Computed values

TaN (space group P-6m2), Rh on Ta's site by RPBE on r2SCAN geometries (remark: not checked against measurements) → heat of solution of rhodium (references: bulk Rh and bulk Ta) 3.35 eV